B3LYP-D4/C-PCM run on the intermediate in the aqueous cleavage of the Si-B bond of SiH2(OH)-BH3⁻ (a cluster model of boron-doped silicon) by OH⁻ with N(CH3)4⁺, 3 further explicit waters, etchant at 1 mol/L, its parts already together, direct path with no adduct; at this point: with the bond whole finished: Si-B bond distance (bond to the leaving group) = 2.415 Å